ScZr2Zn5 [I4/mmm], (100) surface, 8.9 Å film | HISS | N(E) within ~0.2 eV of E$_{F}$: 0.539 states/eV per atom
Sn$_{2}$GeSe$_{3}$ [P3m1] | GGA-PBEsol | elastic modulus C$_{11}$: 99.70 GPa | elastic modulus C$_{12}$: 25.33 GPa | elastic modulus C$_{13}$: 35.45 GPa | elastic modulus C$_{33}$: 61.19 GPa | elastic modulus C$_{44}$: 4.59 GPa